Computed values

Compound & System & Functional & Remark & Core-level C 1s binding-energy shift (relative to C bonded to O and 2 C in gaseous acetone) [eV] \\
\hline
α-cristobalite SiO2(101) surface with 4.9 single silanol groups per nm² & C atom (in a molecule with no bond to the surface; bonded to O and 2 C) of intact adsorbed acetone, θ = 0.61 nm⁻² & HSE06 ΔSCF on r2SCAN+rVV10 geometries & not checked against measurements; less sure, as electrons probably drifted into a level that the hole pulls down & 0.49 \\